DFT results

compound & space group & system & functional & remark & result \\
\hline
reaction AlH2(acac)* → AlH(acac)* + H* on Ir(111) & - & acac: acetylacetonate & r2SCAN+rVV10//rev-vdW-DF2 & the same calculation in rev-vdW-DF2 missed its lab check & transition-state energy relative to the gas-phase reactant -4.36 eV \\
the reaction H2* + F* → HF* + H* on Si-terminated TaSi2(10-12) & - & - & rev-vdW-DF2 & this method missed its lab check; DFT didn't follow the whole path & energy barrier measured from the isolated adsorbed reactants 1.07 eV \\
amorphous In-Ga-Zn oxide (In:Ga:Zn = 3:1:2) & - & O atom (bonded to 1 In and 3 Zn; 3.24 Å from the defect) at interstitial H (charge +1; as a hydroxyl; nearest metals Zn at 2.5 Å, In at 2.7 Å, Ga at 2.8 Å, Ga at 3.0 Å and In at 3.1 Å) & HSE06 on r2SCAN geometries & such values missed their lab check; a learned potential made the glass; the structure isn't a minimum in HSE06 & NQCC C_Q for ¹⁷O 2.11 MHz \\
gas-phase dissociative electron attachment e⁻ + Cl2 → Cl⁻ + Cl & - & parent molecule: chlorine & r2SCAN-D4//ωB97X-D3(BJ) & not checked against measurements & thermochemical reaction threshold ΔE(0 K) -1.10 eV \\
α-cristobalite SiO$_2$(101) surface with 4.9 single silanol groups per nm² & - & O atom (in C6H20HfN3O3Zr; bonded to Zr and Hf) of the adsorbed product of the step Zr-O-H* + Hf(NMe2)4 → Zr-O-Hf(NMe2)3* + HNMe2 (earlier: ZrCl4 binds at O-H and loses Cl as HCl, then H2O replaces the grafted group's Cl with OH, releasing HCl (three times)), 0.61 nm⁻² coverage & r2SCAN ΔSCF on r2SCAN+rVV10 geometries & not checked against measurements; the product may have lower forms & O 1s binding energy shift relative to O bonded to 2 H in gas-phase H$_2$O -4.33 eV; O 1s CLS in the initial-state approximation, relative to O bonded to 2 H in an isolated H$_2$O molecule -0.56 eV; final-state term of ΔBE(O 1s) vs. gas-phase H$_2$O (reference O bonded to 2 H) -3.77 eV \\
platinum & Fm$\bar{3}$m, No. 225 & substitutional Sb solute on the Pt site at a coherent (111) twin boundary & r²SCAN & not checked against measurements & segregation energy at the site closest to the fault plane (negative = bound) -0.089 eV \\
hydrogenated amorphous silicon carbide (SiC:H) with 42% H (modelled as Si40C44H60) & - & reaction Si-H + NH3 → Si-NH2 + H2 of one molecule with one Si-H bond, at one 1.49 Å bond picked as typical, with the attacked Si bonded to 1 H, 2 C and 1 Si, and the leaving H to 1 Si & PBE0-D3(BJ) on r2SCAN+rVV10 geometries & the glass is a bond-switching model & theoretical E$_g$(Γ) before the molecule arrives 4.32 eV; theoretical E$_g$(Γ) of the cell in the reactant complex 4.33 eV; theoretical gamma-point energy gap of the simulation cell at the TS geometry 4.33 eV; theoretical product-state energy gap of the cell at the Gamma point 4.34 eV \\
bare Rh(111) & - & O atom (bonded to Ru, and to 3 Rh of the surface) of intact adsorbed RuO4, coverage 1.01 per nm² & PBEsol ΔSCF on r2SCAN+rVV10 geometries & its lab check passed, but had no case like this; partly dissociated, with a bond stretched by over 18%; at best metastable, as a reacted form is lower & O 1s binding energy (referenced to the Fermi level, calibrated to one measured line) 530.06 eV \\
the aqueous cleavage of the Si-H bond of Si(GeH3)3-H (a cluster model of SiGe) by HF2⁻ & - & 3 further explicit waters, etchant at 1 mol/L, associative path & ωB97M-V/C-PCM//B3LYP-D4 & this method missed its lab check & Gibbs free energy barrier at 25 °C (largest rise from the reactants or any preceding minimum) 93.4 kJ mol⁻¹; log10 of the reaction rate per bond in 1/s from the Eyring equation at 25 °C with 1 M etchant -3.6 \\
cubic indium oxide & - & Hf-O pair ($\mathrm{Hf_{In}}$–$\mathrm{O_{i}}$), charge +1, C1 symmetry, local vibrational mode: the 2nd highest of 2, an asymmetric Hf-O-In stretch & r²SCAN & its lab check passed, but had no case like this; may lie within the host's longitudinal optical band & isotopic shift in harmonic frequency when the defect's ¹⁶O is replaced by ¹⁸O -11.2 cm⁻¹; ¹⁶O → ¹⁸O isotope shift of the harmonic frequency for a nearby O atom -6.0 cm⁻¹ \\
wurtzite GaN co-doped with Ca (12.5% of cation sites) and Si (12.5% of cation sites) & - & zero pressure, one Ga$_{36}$Ca$_6$Si$_6$N$_{48}$ SQS, single-domain state & r2SCAN+rVV10 & - & e33 (clamped-ion) -0.76 C/m2; ionic contribution to the piezoelectric coefficient e33 1.63 C/m2; frozen-ion elastic constant C33 427 GPa \\
near-interfacial O_i defect in an a-Al$_2$O$_3$/a-InGaZnO$_4$ stack & - & distance to interface 1 = 2.3 Å, in a-InGaZnO$_4$, CN(O) = 2 at q = +2, CN(Ga) = 2 and CN(Zn) = 1 at q = -2 & HSE & one site in one model; a metastable level; the glass itself may hold the carrier; the defect moves or rebonds away from this site; not converged with the cell's size; this method missed its lab check; includes rebonding & ΔQ (0/-1) 7.9 amu^½ Å \\
Ta(HBr)(NH)Br2 adsorbed on N-terminated ε-TaN(10-11) & - & - & rev-vdW-DF2 & some starts fell apart, so it may be short-lived & net charge of the adsorbed species by Bader analysis -0.63 e; work function change upon adsorption at one adsorbate per 1.12 nm² -0.27 eV; maximum harmonic vibrational wavenumber of the adsorbate 3320 cm⁻¹ \\
*MoI$_4$ + *SiI$_3$ → *MoI$_3$ + *SiI$_4$ on Si-terminated Mo$_3$Si(110) & - & - & RPBE//rev-vdW-DF2 & this method puts whole depositions too far uphill & reaction energy at infinite separation of the adsorbed species -0.15 eV \\
indium antimonide & F$\bar{4}$3m, No. 216 & 3-layer microtwin on (111), for the pair of bounding faces & PBEsol on r2SCAN geometries & not checked against measurements & fault energy per unit area 34.1 mJ/m² \\
reaction CoCp(CO)2(g) + 4 SiH3Cl(g) → CoSi2(s) + 2 SiCl2(g) + 5/2 C2H2(g) + 2 CO(g) + 6 H2(g) & - & - & ωB97M(2) with measured sublimation enthalpies and rev-vdW-DF2's formation energy of the solid & the same calculation in ωB97M-V missed its lab check & enthalpy of reaction at 298 K 8.77 eV \\
gaseous RuOCl3 & - & name: trichlorooxoruthenium & B2GP-PLYP-D3(BJ)//ωB97X-D3(BJ) & not checked against measurements & IE_v 9.70 eV; first adiabatic ionization energy 9.56 eV; electron affinity (vertical) 3.28 eV; electron affinity E(optimized neutral) − E(optimized anion) 3.70 eV \\
oxygen vacancy in amorphous mixed In–Ga oxide, metal ratio In:Ga = 1:2 & - & 180-atom supercell, sample 1, E$_F$ at the CBM, referenced to ½O$_2$ & DD-PBE0 & a learned potential made the glass; not checked against measurements & E$_f$ at the most stable site (q = 0) 2.60 eV \\
an extra Pd atom in amorphous Ti37Al27C36 & - & relaxed from the largest voids, mean over sites & r²SCAN & a learned potential made the glass & local magnetic moment of Pd at the transition state of the lowest-barrier jump 0.0 μB; minimum Pd–neighbour separation at the saddle point of the most facile hop 2.33 Å \\
the aqueous cleavage of the Sn-O bond of Sn(OH)3-OSn(OH)2CH3 (a cluster model of a tin-oxo resist) by HF & - & 3 further explicit waters, etchant at 1 mol/L, a path on which the metal first binds the new group & PBE0-D3(BJ)/SMD//B3LYP-D4 & this method missed its lab check; in ωB97M-V/SMD it lies below a neighboring minimum, so is no barrier from that side; includes the metal's uptake of water; the metal may hold too few waters; forms with a further bridge, which can be much lower, were left out & free energy of the third transition state (Sn-O bond breaking) with respect to the isolated reactants at 25 °C -26.5 kJ mol⁻¹ \\
3-atom Ni cluster on the bare InP(110) surface & - & minimum-energy geometry found, adsorbate–surface reaction allowed & r2SCAN+rVV10 & an atom lies within the surface; it reacts with the surface, and a lower structure may well be missing & shortest intracluster Ni–Ni distance 2.45 Å; shortest distance to a surface P atom 2.16 Å; total Bader charge of the cluster 0.17 e; net Hirshfeld spin moment of the cluster 0.0 μB; E$_{adh}$, frozen free-cluster reference (positive = bound) 9.20 eV \\
P replacing one Rh atom at a depth of 0.8 Å in Si-terminated RhSi(011) (MnP structure) & - & axis convention b < a < c, P relaxes away from the substitutional site & RPBE on rescaled rev-vdW-DF2 geometries & the same calculation in rev-vdW-DF2 missed its lab check on pure metals; metastable, as the impurity lies lower away from the site; reference state: a whole plane shifted sideways, so it may depend on the slab's size & ΔE$_{seg}$ (this site minus the equivalent site at 3.3 Å depth) -1.00 eV \\
bromine–mercury neutral-atom pair in isolation & - & lowest-energy electronic solution found, vs. two non-interacting atoms & scalar-relativistic LDA & not checked against measurements & interatomic potential at 0.35 Å 9557.0 eV; interatomic potential at 0.4 Å 6594.4 eV; interatomic potential at 0.45 Å 4650.1 eV; interatomic potential at 0.5 Å 3307.6 eV; interatomic potential at 0.6 Å 1763.0 eV; interatomic potential at 0.7 Å 1018.5 eV \\
In-Ga-Zn oxide (amorphous, 3:2:1 metal atomic ratio) & - & In atom (bonded to 6 O; 2.70 Å from the defect) at an O vacancy holding two H (charge +2; as one H on metal and a hydroxyl; the missing O was bonded to 2 In, 1 Ga and 1 Zn; nearest metals Ga at 1.9 Å, Zn at 2.4 Å, In at 2.7 Å, In at 3.0 Å and In at 3.7 Å) & r²SCAN & such values missed their lab check, which had only other elements; a learned potential made the glass; the sign means little, as η is near 1 & ¹¹⁵In quadrupolar coupling constant C_Q -245 MHz; electric field gradient asymmetry parameter 0.97 \\
gaseous Fe(CO)4(OH2) & - & name: aquatetracarbonyliron & binary-encounter-Bethe (BEB) theory on Hartree-Fock orbitals with an ωB97M-V threshold & not checked against measurements; its ionization threshold is unsure; Hartree-Fock's electronic state may differ from DFT's & Maxwell-averaged electron ionisation rate coefficient ⟨σv⟩ at T$_e$ = 2 eV 4.1e-16 m³/s; Maxwell-averaged electron ionisation rate coefficient ⟨σv⟩ at T$_e$ = 3 eV 2.4e-15 m³/s; Maxwell-averaged electron ionisation rate coefficient ⟨σv⟩ at T$_e$ = 5 eV 1.4e-14 m³/s; Maxwell-averaged electron ionisation rate coefficient ⟨σv⟩ at T$_e$ = 10 eV 7.9e-14 m³/s \\
melt-quenched amorphous InGaZnO$_4$ (quench rate 270 K/ps) & - & Zn atom (bonded to 4 O at 1.90 to 2.12 Å), defect-free quenched configuration #6 & LAK on r2SCAN geometries & such values missed their lab check; a learned potential made the glass; the sign means little, as η is near 1 & zinc-67 quadrupolar coupling C_Q 25.0 MHz \\
the reaction Cu(P(CH3)3)(acac)(g) + 3 Al(CH3)3(g) → CuAl2(s) + Al(acac)(CH3)2(g) + P(CH3)3(g) + 7/16 CH2CCHCCH(g) + 77/16 CH4(g) & - & acac: acetylacetonate & r2SCAN+rVV10//rev-vdW-DF2 & this method missed its lab check, putting depositions too far uphill & electronic energy change of the reaction, ΔE -3.52 eV; free energy of reaction, ΔG$_r$, at 200 °C and a partial pressure of 1 bar for each gas -4.70 eV; free energy of reaction, ΔG$_r$, at 300 °C and a partial pressure of 1 bar for each gas -4.94 eV; free energy of reaction, ΔG$_r$, at 400 °C and a partial pressure of 1 bar for each gas -5.17 eV \\
reaction SnF$_2$Cl(g) + e⁻ → SnF$_2$⁺(g) + Cl(g) + 2e⁻ & - & - & ωB97M-V//ωB97X-D3(BJ) & not checked against measurements & thermochemical reaction threshold ΔE(0 K) 12.61 eV \\
clean α-Fe$_2$O$_3$(01$\bar{1}$2) surface & - & reaction Fe(acac)2* + Hacac(g) → Fe(acac)3* + H* (on O) at a top Fe atom (originally bonded to 5 O), 1.35 nm² surface cell & r2SCAN+rVV10 & not checked against measurements; a state may be metastable; crowded by its periodic images & ligand uptake energy (negative = exothermic) -1.73 eV \\
SiMe3Cl adsorbed on fluorinated rutile SnO2(110), with 4.7 terminal F and 4.7 bridging F per nm² & - & coverage 0.78 per nm², intact & ωB97M-V//r2SCAN+rVV10 & not checked against measurements; depends on the slab's thickness & E$_{slab}$+ads − E$_{slab}$ − E$_{ads}$,free -0.51 eV \\
aqueous peracetic acid oxidation of the Ge-Si bond in a Ge(OSiH$_3$)$_2$(SiH$_3$)-SiH$_3$ cluster representing SiGe with a native oxide layer & - & 3 additional explicit water molecules, 1 M etchant, stepwise oxidation & ωB97M-V/SMD//B3LYP-D4 & this method missed its lab check; ωB97M-V's barriers for Ge and SiGe are far above those from measured etch rates & gas-phase ΔE$_{el}$ part of the activation Gibbs energy at 25 °C 4.2 kJ mol⁻¹; implicit-solvent correction to the activation free energy at 25 °C 8.1 kJ mol⁻¹; contribution of the zero-point energy change to the free energy of activation at 25 °C 8.1 kJ mol⁻¹; thermal enthalpy component of the free energy barrier at 25 °C -4.6 kJ mol⁻¹; entropic contribution (−TΔS‡) to the Gibbs free energy of activation at 25 °C 66.2 kJ mol⁻¹ \\
reaction MoCp(CO)2(NO)* → MoCp(CO)(NO)* + CO* on Mo(110) precovered with 11.4 H per nm² & - & surface cell area 1.75 nm² & harmonic transition-state theory on optB88-vdW//rev-vdW-DF2 & the same calculation in rev-vdW-DF2 missed its lab check on clean surfaces' barriers; the barrier may be too high, as the path starts above the reactants' lowest state; may be too fast, as any rise to the separated fragments isn't counted & log10 γ (reaction probability per gas-phase collision with the surface, no blocking by the layer, 300 °C) 0.0 \\